Computed values

formula & space group & system & lab value & theory & remark & result \\
\hline
HfTiCN & #160 & (11-20)-oriented surface, 4.7 Å thick film & - & PBE & - & work function Φ 3.2 eV \\
SnGeO4 & Cmmm & (010) surface, 6.6 Å film & - & PBE & - & conduction band minimum below the vacuum level 6.5 eV \\
HfTa3C4 & Pm-3m & B substituting for C (next to 2 Hf and 4 Ta), 1 in 16 & - & PBEsol & doubtful & DOS near E$_F$ (about ±0.4 eV) 0.297 states/eV per atom \\
PdTiMoS6 & Cm, #8 & - & - & PBE & doubtful: it includes the strain energy of another functional's geometry & ΔH$_f$ -0.7 eV atom⁻¹ \\
HfSe2 & - & P substituting for Se in a sheet, 12.5% P & - & PBEsol & - & thickness t measured between outermost atomic centres 3.401 angstrom; average nearest-neighbor distance at the 3-coordinate dopant site 2.479 angstrom; relative variation of the area per atom 4.066 % \\
CdCl2 & P-4m2 & sheet, 2 layers & - & LDA & - & effective mass of electrons 0.43 m_0 \\
scandium aluminum nitride Sc$_2$AlN$_3$ & #123 & - & - & PBE & - & theoretical energy separation between the highest filled and lowest empty states 0.118 eV \\
Si$_2$CGe & #31 & - & - & r2SCAN+D3(BJ) & - & DOS near E$_F$ (about ±0.4 eV) 0.164 states/eV per atom \\
α-Sn & Fd-3m & (111) surface, 11.3 Å film, hydrogen-capped & - & PBE & - & work function Φ 4.6 eV \\
indium nitride InN & - & (10-10)-oriented surface, 6.1 Å thick film & InN (P63mc): electron affinity = 5.8 eV (approximate) & PBE & - & conduction band minimum below the vacuum level 4.3 eV \\
CdZn2Te3 & P3m1 & - & - & r2SCAN & - & theoretical widest gap in the density of states around E$_F$ 1.330 eV; theoretical energy separation between the highest filled and lowest empty states 1.330 eV \\
Li-Au-Sn compound LiAuSn$_2$ & #164 & (10-10)-oriented surface, 3.8 Å thick film & - & r2SCAN & - & DOS near E$_F$ (about ±0.2 eV) 0.447 states/eV per atom \\
rubidium oxide Rb$_2$O & #166 & - & Rb2O (antifluorite, Fm-3m): formation enthalpy = -330 kJ/mol (298 K) & BLYP & doubtful: it includes the strain energy of another functional's geometry & ΔH$_f$ -1.0 eV atom⁻¹ \\
ordered InSe$_{0.5}$S$_{0.5}$ & #187 & N substituting for S, 1 out of 8 & - & PBE+D3(BJ) & doubtful: the moment doesn't fit the electron count, so bands are partly filled on this k-mesh & theoretical widest gap in the density of states around E$_F$ 0.202 eV; theoretical energy separation between the highest filled and lowest empty states 0.000 eV \\
SnS2 & Fdd2 & - & - & r2SCAN & - & cell volume per atom 29 Å³/atom \\
Ru-Ni compound RuNi$_3$ & #59 & (100)-oriented surface, 4.1 Å thick film & - & optB88-vdW & - & DOS near E$_F$ (about ±0.2 eV) 1.790 states/eV per atom \\